First-principles data

formula & symmetry & case & theory & density of states within about 0.4 eV of the Fermi level [states/eV per atom] \\
\hline
orthorhombic Al₃Ta₅ & Cmmm, #65 & substitutional Si impurity at the Al site (Si_Al) (next to 4 Al and 8 Ta), 1-in-12 replacement & DFT-LDA & 0.591 \\